Simulation summary

scission of surface-bound WO(C2H4)Cl3 into surface-bound WOCl3 and C2H4 on W(110)
functional: harmonic transition-state theory on rev-vdW-DF2
remark: this method missed its lab check on barriers; only an estimate, as no saddle converged
log10 of the forward rate constant in s⁻¹ (200 °C): 3.9
log10 of the forward rate constant in s⁻¹ (300 °C): 5.6
log10 of the forward rate constant in s⁻¹ (400 °C): 6.7
log10 of the backward rate constant in s⁻¹ (300 °C, per site at unit coverages): -1.8

decomposition of SiBr2Cl* into SiBr2* and Cl* over the Mo/Si-terminated (110) facet of MoSi2 in its tetragonal phase
functional: harmonic transition-state theory on RPBE//rev-vdW-DF2
remark: the saddle has no imaginary mode on a rigid slab
log10 of the forward rate constant in s⁻¹ (200 °C): 9.6
log10 of the forward rate constant in s⁻¹ (300 °C): 10.1
log10 of the forward rate constant in s⁻¹ (400 °C): 10.5
log10 of the backward rate constant in s⁻¹ (300 °C, per site at unit coverages): 8.3

H2* + F* → HF* + H* on Ru(0001) (11.8 F/nm² precoverage), slab cell with a surface area of 1.02 nm²
functional: harmonic transition-state theory on r2SCAN+rVV10//rev-vdW-DF2
remark: the same calculation in rev-vdW-DF2 missed its lab check on clean surfaces' barriers
log10 of the forward rate constant in s⁻¹ (200 °C, per site at unit coverages): 6.4
log10 of the forward rate constant in s⁻¹ (300 °C, per site at unit coverages): 6.9
log10 of the forward rate constant in s⁻¹ (400 °C, per site at unit coverages): 7.3

reaction Ni(tmeda)Cl2* + Al(CH3)3* → Ni(tmeda)Cl* + Al(CH3)3Cl* on Al-terminated Ni2Al3(10-11), tmeda: tetramethylethylenediamine
functional: harmonic transition-state theory on optB88-vdW//rev-vdW-DF2
remark: the same calculation in rev-vdW-DF2 missed its lab check on barriers; only an estimate, as no saddle converged
log10 of the forward rate constant in s⁻¹ (200 °C, per site at unit coverages): 5.5
log10 of the forward rate constant in s⁻¹ (300 °C, per site at unit coverages): 6.9
log10 of the forward rate constant in s⁻¹ (400 °C, per site at unit coverages): 8.0
log10 of the backward rate constant in s⁻¹ (300 °C, per site at unit coverages): 3.9

reaction Ti(N(CH3)2)2Cl2* → Ti(N(CH3)2)2Cl* + Cl* on Al-terminated Al3Ti(110) precovered with 8.6 Cl per nm², slab cell with a surface area of 1.4 nm²
functional: harmonic transition-state theory on rev-vdW-DF2
remark: this method missed its lab check on clean surfaces' barriers; the surface itself rearranges; the layer rearranges into a higher form than its reference, and a lower one may exist; may include a further rebuilding of the surface; the layer is metastable; only an estimate, as no saddle converged; may be too fast, as any rise to the separated fragments isn't counted
log10 of the forward rate constant in s⁻¹ (200 °C): -5.7
log10 of the forward rate constant in s⁻¹ (300 °C): -2.6
log10 of the forward rate constant in s⁻¹ (400 °C): -0.4
log10 of the reaction probability per collision from the gas (300 °C, if the layer doesn't block it): -15.4

the reaction Rh(cod)(Cp)* + O* → Rh(cod)* + cyclo[CH(O)CHCHCHCH]* on Rh(211), cod: 1,5-cyclooctadiene
functional: harmonic transition-state theory on rev-vdW-DF2
remark: this method missed its lab check on barriers; an adsorbate's ring lies on the surface, and has nearly left its metal; only an estimate, as no saddle converged
log10 of the forward rate constant in s⁻¹ (200 °C, per site at unit coverages): -0.6
log10 of the forward rate constant in s⁻¹ (300 °C, per site at unit coverages): 1.7
log10 of the forward rate constant in s⁻¹ (400 °C, per site at unit coverages): 3.3

reaction cyclo[CH2CH2CH2CHCH]* → cyclo[CH2CH2CHCHCH]* + H* on Al-terminated NiAl(100)
functional: harmonic transition-state theory on r2SCAN+rVV10//rev-vdW-DF2
remark: the same calculation in rev-vdW-DF2 missed its lab check on barriers
log10 of the forward rate constant in s⁻¹ (200 °C): 4.8
log10 of the forward rate constant in s⁻¹ (300 °C): 6.3
log10 of the forward rate constant in s⁻¹ (400 °C): 7.3
log10 of the backward rate constant in s⁻¹ (300 °C, per site at unit coverages): 2.4
log10 of the reaction probability per collision from the gas (300 °C): 0.0

reaction MoCp(CO)2(NO)* → MoCp(CO)2* + NO* on Mo(110) precovered with 9.1 NH per nm², slab cell with a surface area of 1.75 nm²
functional: harmonic transition-state theory on r2SCAN+rVV10//rev-vdW-DF2
remark: the same calculation in rev-vdW-DF2 missed its lab check on clean surfaces' barriers; the layer has a lower arrangement that the search missed; the layer rearranges into a higher form than its reference, and a lower one may exist; may be too fast, as any rise to the separated fragments isn't counted
log10 of the forward rate constant in s⁻¹ (200 °C): 1.6
log10 of the forward rate constant in s⁻¹ (300 °C): 3.6
log10 of the forward rate constant in s⁻¹ (400 °C): 5.0
log10 of the reaction probability per collision from the gas (300 °C, if the layer doesn't block it): 0.0

reaction Ni(Me-amd)2* + H* → Ni(Me-amd)* + HMe-amd* on Ni/Si-terminated NiSi(111) precovered with 2.6 H per nm², 1.54 nm² cell, HMe-amd: N,N'-dimethylacetamidine, Me-amd: N,N'-dimethylacetamidinate
functional: harmonic transition-state theory on optB88-vdW//rev-vdW-DF2
remark: the same calculation in rev-vdW-DF2 missed its lab check on clean surfaces' barriers; the layer rearranges into a higher form than its reference, and a lower one may exist; may be too fast, as any rise to the separated fragments isn't counted
log10 of the forward rate constant in s⁻¹ (200 °C, per site at unit coverages): 0.6
log10 of the forward rate constant in s⁻¹ (300 °C, per site at unit coverages): 2.8
log10 of the forward rate constant in s⁻¹ (400 °C, per site at unit coverages): 4.4

step CCCHC(C)O* → CHCC* + CCO* on the (001) surface of η2-CuAl (b < c < a) with Al/Cu termination
functional: harmonic transition-state theory on r2SCAN+rVV10//rev-vdW-DF2
remark: the same calculation in rev-vdW-DF2 missed its lab check on barriers; the surface itself rearranges; a much lower path may exist
log10 of the forward rate constant in s⁻¹ (200 °C): -1.1
log10 of the forward rate constant in s⁻¹ (300 °C): 1.6
log10 of the forward rate constant in s⁻¹ (400 °C): 3.5

H elimination from adsorbed cyclo[C(CH3)CH2CH2CH2CH] to cyclo[C(CH3)CH2CH2CHCH]* and H* on the D0₂₃-ZrAl3(110) surface terminated by Al
functional: harmonic transition-state theory on optB88-vdW//rev-vdW-DF2
remark: the same calculation in rev-vdW-DF2 missed its lab check on barriers
log10 of the forward rate constant in s⁻¹ (200 °C): 2.5
log10 of the forward rate constant in s⁻¹ (300 °C): 4.3
log10 of the forward rate constant in s⁻¹ (400 °C): 5.6
log10 of the backward rate constant in s⁻¹ (300 °C, per site at unit coverages): 3.7
log10 of the reaction probability per collision from the gas (300 °C): -5.3

the reaction Hf(HN(CH3)2)(N(CH3)2)CpN* → Hf(N(CH3)2)CpN* + HN(CH3)2* on Hf/N-terminated HfN(100)
functional: harmonic transition-state theory on r2SCAN+rVV10//rev-vdW-DF2
remark: the same calculation in rev-vdW-DF2 missed its lab check on barriers; the barrier may be far too high, as the path may not begin at the reactant's lowest pose; no saddle, as the path falls straight to the products
log10 of the forward rate constant in s⁻¹ (200 °C): -0.9
log10 of the forward rate constant in s⁻¹ (300 °C): 1.6
log10 of the forward rate constant in s⁻¹ (400 °C): 3.4
log10 of the backward rate constant in s⁻¹ (300 °C, per site at unit coverages): 1.4